Computed values

Task: estimate the r²SCAN+rVV10 result for a Cu dopant on a Mn site in orthorhombic MnRb2Se2 (Ibam) (1 in 6) (remark: not the ground state).
Answer: net spin moment of the cell 24 μB and largest spin moment on one atom 4.414 μB

Task: estimate the TASK result for a neutral H interstitial in NaSrLaF6 (P3) (27-atom cell).
Answer: net spin moment of the cell 1 μB

Task: estimate the r2SCAN meta-GGA result for a neutral K vacancy in KCuS (P63/mmc) (24-atom cell) (remark: doubtful).
Answer: net spin moment of the cell 0.500 μB and largest spin moment on one atom 0.038 μB

Q: What does HSE06 hybrid DFT give for trigonal Zn13Al2Cd9O24 (P31m) (middle pair) (remark: doubtful)?
A: The net spin moment of the cell is 0.500 μB and the largest spin moment on one atom is 0.032 μB.

Task: estimate the DFT (PBEsol) result for a neutral In-on-Cu antisite in ScCoCuIn (F-43m) (32-atom cell) (remark: doubtful).
Answer: net spin moment of the cell 1.811 μB

Task: estimate the DFT (PBEsol) result for a neutral interstitial Cu atom in rhombohedral Lu2Te3 (R-3) (30-atom cell) (remark: doubtful).
Answer: net spin moment of the cell 0.110 μB and largest spin moment on one atom 0.014 μB

Q: What does HSE06 hybrid DFT give for a Ga dopant on a Ge site in hexagonal Bi2Ge3O9 (P63/m) (1 in 6) (remark: doubtful)?
A: The net spin moment of the cell is 0.000 μB and the largest spin moment on one atom is 0.000 μB.

Q: What does r2SCAN meta-GGA give for neutral Te on the Al site in monoclinic AlCsTe3 (P21/c) (40-atom cell)?
A: The net spin moment of the cell is 1.005 μB and the largest spin moment on one atom is 0.185 μB.